Calculated properties

According to MS-PBEl, L12 TiRh3(1 1 1) surface (thickness t = 13.2 Å) has a density of states N(E) averaged over approximately E_F ± 0.2 eV of 0.919 states/eV per atom.